First-principles data

At the HISS level, CaCo2P2 [P4/nmm] shows a DOS within ~0.2 eV of EF of 0.266 states/eV per atom.
According to rMS-RPBEl, a film, in (100) orientation, of SrRhZn (slab thickness of about 9 Å, indexed in the ordered cell, Rh atoms nearest the surface replaced with Cu) (remark: doubtful) has a DOS within ~0.2 eV of EF of 0.620 states/eV per atom.
According to r²SCAN, monoclinic NiCu5Al4 [Cm, monoclinic] has a DOS within ~0.2 eV of EF of 0.278 states/eV per atom.
According to PBEsol, a (100) film of TaVMo (about 8 Å thick (on the ordered crystal's own axes), with Cr for the outermost V) has a DOS within ~0.2 eV of EF of 0.937 states/eV per atom, a spin polarization P close to the Fermi level of 15.37 % and a maximum local spin moment of 2.357 μB.
According to r²SCAN, a (10-10) slab of hexagonal Pd3In [P6_3/mmc, hexagonal] (t_film = 9.8 Å) (remark: doubtful) has a DOS within ~0.2 eV of EF of 0.619 states/eV per atom.
According to rMS-RPBEl, tetragonal SmSF [P4/nmm, tetragonal] has a DOS within ~0.2 eV of EF of 1.950 states/eV per atom, a spin polarization P close to the Fermi level of 99.68 % and a maximum local spin moment of 5.104 μB.
At the vdW-DF-cx level, the (10-10) surface of Ti3IrCo2 [P-3m1] (11.0 Å film) shows a DOS within ~0.2 eV of EF of 0.883 states/eV per atom, a spin polarization P close to the Fermi level of 8.37 % and a maximum local spin moment of 0.911 μB.
According to r²SCAN, a (100) slab of tetragonal LaRh2SbAs [P4/nmm, tetragonal] (t_film = 4.4 Å) has a DOS within ~0.2 eV of EF of 0.486 states/eV per atom.
According to r²SCAN+SOC, a (100) slab of tetragonal BaZn2Sb2 [P4/nmm, tetragonal] (t_film = 12.6 Å) (remark: doubtful) has a DOS within ~0.2 eV of EF of 0.336 states/eV per atom.
According to r²SCAN, trigonal NiAuIn2 [P-3m1, trigonal] has a DOS within ~0.2 eV of EF of 0.398 states/eV per atom and a ⟨vF⟩ of 8.996 10⁵ m/s.
At the rVV10 level, rhombohedral Zr2TaSe6 [R-3, rhombohedral] (remark: doubtful: the average over energy may be far from the value at the Fermi level itself, and can even change the other way) shows a DOS within ~0.2 eV of EF of 0.438 states/eV per atom.
According to SOGGA, the (10-11) surface of LiCo6Ge6 [P6/mmm] (11.2 Å film) has a DOS within ~0.2 eV of EF of 0.703 states/eV per atom.